* Ti3Cu2 [I4/mmm]: PBEsol single-crystal elastic constant C33 175.3 GPa, single-crystal elastic constant C44 88.33 GPa, Poisson's ratio from the Hill-averaged bulk and shear moduli 0.316, longitudinal sound velocity vl (polycrystalline) 5.841 km/s, aggregate shear-wave velocity VS 3.029 km/s, Debye temperature (elastic) 415.1 K; vs expt.: Cu0.4Ti0.6 (alloy, amorphous): Debye temperature 306 K (calorimetric, melt-spun ribbon, from low-temperature T^3 term, pulse calorimetry)
* VGe2 [P6222]: PBEsol single-crystal elastic constant C33 371.6 GPa, single-crystal elastic constant C44 108.7 GPa, Poisson's ratio from the Hill-averaged bulk and shear moduli 0.197, longitudinal sound velocity vl (polycrystalline) 6.287 km/s, aggregate shear-wave velocity VS 3.861 km/s, Debye temperature (elastic) 523.7 K
* tetragonal CsSrTeF [P4/nmm]: PBEsol single-crystal elastic constant C33 60.67 GPa, single-crystal elastic constant C44 5.25 GPa, highest zone-center phonon frequency of the computed cell 236.5 1/cm, Poisson's ratio from the Hill-averaged bulk and shear moduli 0.355, longitudinal sound velocity vl (polycrystalline) 2.812 km/s, aggregate shear-wave velocity VS 1.333 km/s
* hexagonal Ti₂PtCuAl₂ [P6̄m2]: PBEsol single-crystal elastic constant C33 200.0 GPa, single-crystal elastic constant C44 45.08 GPa, Poisson's ratio from the Hill-averaged bulk and shear moduli 0.324, longitudinal sound velocity vl (polycrystalline) 5.507 km/s, aggregate shear-wave velocity VS 2.811 km/s, Debye temperature (elastic) 382.8 K
* hexagonal Zr₄AsN₂S [P6̄m2]: PBEsol single-crystal elastic constant C33 323.8 GPa, single-crystal elastic constant C44 146.6 GPa, Poisson's ratio from the Hill-averaged bulk and shear moduli 0.256, longitudinal sound velocity vl (polycrystalline) 6.905 km/s, aggregate shear-wave velocity VS 3.954 km/s, Debye temperature (elastic) 530.9 K
* tetragonal ZrTi₃Mn₂ [P4/mmm]: HSE06 single-crystal elastic constant C33 207.9 GPa, single-crystal elastic constant C44 50.66 GPa, Poisson's ratio from the Hill-averaged bulk and shear moduli 0.299, longitudinal sound velocity vl (polycrystalline) 6.112 km/s, aggregate shear-wave velocity VS 3.274 km/s, Debye temperature (elastic) 436.9 K
* hexagonal La₂PdCuGe₂ [P6̄m2]: PBEsol single-crystal elastic constant C33 99.81 GPa, single-crystal elastic constant C44 38.92 GPa, Poisson's ratio from the Hill-averaged bulk and shear moduli 0.319, longitudinal sound velocity vl (polycrystalline) 4.267 km/s, aggregate shear-wave velocity VS 2.201 km/s, Debye temperature (elastic) 262.4 K
* hexagonal Sc₃Rh₂In₃ [P6̄2m]: PBEsol single-crystal elastic constant C33 129.1 GPa, single-crystal elastic constant C44 51.75 GPa, Poisson's ratio from the Hill-averaged bulk and shear moduli 0.311, longitudinal sound velocity vl (polycrystalline) 4.675 km/s, aggregate shear-wave velocity VS 2.446 km/s, Debye temperature (elastic) 304.2 K